First-principles data

## vacancy-compensated antipolar Pbca-ZrO₂ (6.25 cation% Y, 3.12 cation% Ge, 1.56% of O sites vacant), fully relaxed, single Zr₂₉Y₂GeO₆₃ SQS
LDA results
remark: not checked against measurements
computed energy gap (counting any defect levels): 3.6 eV

## product-side complex on the gas-phase ligand-exchange pathway from Ga(CH₃)₃ + SiH₂I₂ to Ga(CH₃)₂I + SiH₂ICH₃, total electron spin 0
PW6B95-D3(BJ)//ωB97X-D3(BJ) results
remark: not checked against measurements
relative enthalpy at 298 K (vs. separated reactants): -121.0 kJ mol⁻¹

## amorphous Ga-Zn-O with Ga:Zn = 1:5, O atom (bonded to 4 Zn; 3.86 Å from the defect) at interstitial H (charge -1; as a hydroxyl; nearest metals Zn at 2.4 Å, Zn at 2.4 Å, Zn at 2.4 Å, Ga at 2.9 Å and Zn at 2.9 Å)
LAK on r2SCAN geometries results
remark: such values missed their lab check; a learned potential made the glass; metals trap two of the electrons, and in HSE06 such forms are almost never as stable as charge +1
C_Q (e²qQ/h) of ¹⁷O: -1.54 MHz

## perovskite SrTiO₃:Ba (3 Ba_Sr per 4 f.u.), lowest arrangement found, (001) film clamped to the lattice of SrMoO3, space group Pm, pseudocubic axes a ≤ b, single domain at 0 K and fixed strain
r2SCAN+rVV10 with PBEsol's Born charges and ε∞ results
remark: this method missed its lab check; functionals disagree over twofold along one direction; for one orientation of the dopants; the cell is polar, so this may be a frozen ferroelectric's response; omits the quantum motion that keeps real SrTiO3 non-polar
mean static dielectric constant ε0: 83.5
out-of-plane static κ: 47.5
a-axis static dielectric constant: 102
zero-frequency dielectric constant for E ∥ b: 102
static k value in the c direction: 47.5

## baddeleyite-type HfO₂, N substituting for O next to an O vacancy, ground-state structure at each charge state q
HSE06 results
remark: the supercell may bias an open shell's anisotropy; not checked against measurements
lowest principal elastic dipole moment at charge 0 (positive sign: defect expands the lattice): -1.4 eV
median of the three elastic dipole tensor eigenvalues for the defect with charge 0 (positive when the crystal tends to expand): -0.9 eV
highest principal component of the elastic dipole tensor, P_max (charge state 0, positive for expansion of the host): 0.9 eV

## padmaite (BiPdSe), after r2SCAN structural relaxation
r2SCAN + Boltzmann transport with a constant mean free path results
remark: this method missed its lab check; the mean Hall coefficient's sign depends on the scattering that is assumed
weak-field ordinary Hall coefficient at 295 K: 8.00 ×10⁻¹⁰ m³/C

## polar orthorhombic (Pca21) HfO2 with Y on 3.12% of the cation sites and Nb on 3.12% of the cation sites, stress-free, one quasi-random Hf30YNbO64 cell, uniform polarization reversal with the polar and spacer layers swapping roles
PBEsol results
remark: not checked against measurements
end-point energy difference of the switching path (final minus initial) at fixed dopant arrangement: 0.3 meV per formula unit
switched charge density along c divided by two (Ps): 54.2 μC cm⁻²

## α-cristobalite SiO₂(101) surface with 4.9 single silanol groups per nm², O atom (in Cl3HfMgO; bonded to Hf and Mg) of the adsorbed product of the step Mg-O-H* + HfCl4 → Mg-O-HfCl3* + HCl (earlier: MgCp2 binds at O-H and loses Cp as CpH, then H2O replaces the grafted group's Cp with OH, releasing CpH), adsorbed at an areal density of 0.61/nm²
PBEsol ΔSCF on r2SCAN+rVV10 geometries results
remark: not checked against measurements; the product may have lower forms
ΔBE(O 1s) vs. gas-phase H₂O (reference O bonded to 2 H): -3.84 eV

## amorphous-phase InGaZnO₄, random O atom, undefected
LAK with a full core hole on r2SCAN geometries results
remark: such values missed their lab check; a learned potential made the glass
site-averaged O K-edge XANES centroid for O coordinated by 2 In + 1 Ga + 1 Zn (6 sites, range 528–548 eV, broadening 1 eV, aligned to the experimental ZnO peak): 538.52 eV
mean O K-edge absorption centroid energy of the 3 O atoms bonded to 2 In and 2 Zn (window 528–548 eV, broadening 1 eV, energy scale calibrated to the measured peak of ZnO): 538.38 eV
mean O K-edge absorption centroid energy of the 3 O atoms bonded to 3 In and 1 Ga (window 528–548 eV, broadening 1 eV, energy scale calibrated to the measured peak of ZnO): 538.62 eV
mean O K-edge absorption centroid energy of the 5 O atoms bonded to 3 In and 1 Zn (window 528–548 eV, broadening 1 eV, energy scale calibrated to the measured peak of ZnO): 538.33 eV
mean O K-edge absorption centroid energy of the 5 O atoms bonded to 1 In and 2 Ga (window 528–548 eV, broadening 1 eV, energy scale calibrated to the measured peak of ZnO): 538.62 eV
site-averaged O K-edge XANES centroid for O coordinated by 1 In + 2 Ga + 1 Zn (3 sites, range 528–548 eV, broadening 1 eV, aligned to the experimental ZnO peak): 538.53 eV

## ScI₃* → ScI₂* + I* on the Sc/Si-terminated ScSi(010) surface (lattice constants c < a < b)
harmonic transition-state theory on RPBE//rev-vdW-DF2 results
log10 k_fwd (s⁻¹) at 200 °C: 6.4
log10 k_fwd (s⁻¹) at 300 °C: 7.5
log10 k_fwd (s⁻¹) at 400 °C: 8.2
log10 of the probability of reaction per surface impingement from the gas at 300 °C: 0.0

## formation of cyclo[CCCH₂CH₂CH(O)CCHCH₂]* and H* from cyclo[CCCH₂CH₂CCH(O)CH₂CH₂]* on the Ir(211) facet
harmonic transition-state theory on r2SCAN+rVV10//rev-vdW-DF2 results
remark: the same calculation in rev-vdW-DF2 missed its lab check on barriers
log10 k_fwd (s⁻¹) at 200 °C: 8.8
log10 k_fwd (s⁻¹) at 300 °C: 9.6
log10 k_fwd (s⁻¹) at 400 °C: 10.2
log10 of the reverse rate constant in s⁻¹ at 300 °C, per site at unit coverages: 2.9

## otherwise H-passivated (110) surface of Ge, band of the bend of GeH bonded to three Ge (4 modes per cell) at the reacting site after the step SiH3CH3(g) → SiH2CH3* + H* (at two bonded surface atoms (bare Ge and bare Ge)), slab model with a cell area of 1.4 nm²
PBEsol results
remark: the product may have lower forms
harmonic band position averaged over modes with intensities as weights: 545 cm-1

## the gas-phase dissociative ionization e⁻ + PO(OMe)2 → P(OMe)2 + O⁺ + 2 e⁻
ωB97M-V//ωB97X-D3(BJ) results
remark: not checked against measurements
thermodynamic threshold (T = 0 K): 19.11 eV

## the reactant complex of the gas-phase silylation Ni(CH2CHCH2)2 + Si2H6 → Ni(CH2CHCH2)(SiH3) + SiH3CH2CHCH2, singlet
PW6B95-D3(BJ)//ωB97X-D3(BJ) results
remark: not checked against measurements
relative enthalpy at 298 K (vs. separated reactants): -2.5 kJ mol⁻¹

## gas-phase dissociation SiH3(iPr)⁺ → SiH2(iPr) + H⁺
ωB97M-V//ωB97X-D3(BJ) results
remark: not checked against measurements
energy of dissociation at 0 K: 8.14 eV

## surface-bound CH₂C(CH)N on silicon-terminated CoSi₂(111)
rev-vdW-DF2 results
adsorbate C–N bond length: 1.33 angstrom

## Ag [Fm3̄m], substitutional Re impurity
RPBE results
remark: it's magnetic in only some functionals
μ_Re of the defect atom (local, > 0 if aligned with the cell moment): 2.02 μB

## free pair of neutral zinc atoms, lowest electronic state found, relative to the separated-atom limit
scalar-relativistic LDA results
remark: not checked against measurements
interaction energy ΔE_int at 0.6 Å: 770.2 eV
interaction energy ΔE_int at 0.7 Å: 451.9 eV
interaction energy ΔE_int at 0.8 Å: 269.7 eV
interaction energy ΔE_int at 0.9 Å: 164.9 eV
interaction energy ΔE_int at 1 Å: 100.6 eV
interaction energy ΔE_int at 1.1 Å: 61.75 eV

## the gas-phase reaction Ge(NEtMe)4 → GeH(NEtMe)3 + MeN=CHMe
ωB97M-V//PBE0-D3(BJ) results
remark: not checked against measurements
one-step enthalpic barrier at 298 K: 293.4 kJ mol⁻¹
activation Gibbs energy ΔG‡ at 298 K and 1 bar for a single step: 292 kJ mol⁻¹
activation Gibbs energy ΔG‡ at 500 K and 1 bar for a single step: 291 kJ mol⁻¹
activation Gibbs energy ΔG‡ at 700 K and 1 bar for a single step: 289 kJ mol⁻¹

## an isolated pair of neutral Ti and Tc atoms, lowest electronic state found, classical scattering by the repulsive part of the potential, by centre-of-mass energy
scalar-relativistic LDA results
remark: not checked against measurements
σm at 100 eV: 3.49 Å²
σm at 300 eV: 2.32 Å²
σm at 1000 eV: 1.33 Å²
σm at 3000 eV: 0.673 Å²

## gaseous GaCl2(NC4H8), name: dichloro(pyrrolidino)gallium
ωB97M-V without VV10//ωB97X-D3(BJ) results
permanent dipole moment (PDM): 2.92 D

## gaseous AlF(OCH3)2
RPBE//r2SCAN+rVV10 results
remark: only r2SCAN+rVV10 has a lab check's verdict
ΔE_dim per dimer, negative when the dimer is bound: -2.26 eV

## gaseous In(MeCp), name: (methylcyclopentadienyl)indium
binary-encounter-Bethe (BEB) theory on Hartree-Fock orbitals with an ωB97M-V threshold results
remark: not checked against measurements
electron-impact total ionization cross section (TICS) at 10 eV: 1.22 Å²
electron-impact total ionization cross section (TICS) at 12 eV: 2.60 Å²
electron-impact total ionization cross section (TICS) at 15 eV: 4.47 Å²
electron-impact total ionization cross section (TICS) at 20 eV: 8.07 Å²
electron-impact total ionization cross section (TICS) at 30 eV: 13.1 Å²
electron-impact total ionization cross section (TICS) at 50 eV: 17.3 Å²

## bare Ru(0001) surface, reaction Ru(chd)(CO)3 → Ru(chd)(CO)2* + CO* (Ru(chd)(CO)3 = tricarbonyl(1,3-cyclohexadiene)ruthenium) at a full inhibitor layer of (dimethylamino)trimethylsilane (bound by SiMe3(NMe2) → SiC5H14N* + ½ H2; 1.9 per nm²), less one molecule per cell,, in-plane cell area 1.57 nm², pressure of the gas 10 Pa
transition-state theory on rev-vdW-DF2//r2SCAN+rVV10 results
remark: not checked against measurements; the inhibitors move aside, over an unknown barrier; with estimated vibrations
common logarithm of the forward reaction rate coefficient (per second, from the adsorbed state) at 250 °C: 11.8